Simulation summary

* EtNH2 adsorbed on bare Cu(111), 1.14 intact molecules per nm²: rev-vdW-DF2 d_min(N_ads-Cu_surf) 2.12 angstrom